DFT results

- corundum (aluminium oxide), substitutional ruthenium on the aluminum site (Ru_Al), charge 0, spin 1/2, about C3 symmetry, nucleus: Ru with 6 O at 2.00 to 2.03 Å, part of the defect and with the most spin: PBEsol on HSE06 geometries (remark: not checked against measurements) C_Q(¹⁰¹Ru) 213 MHz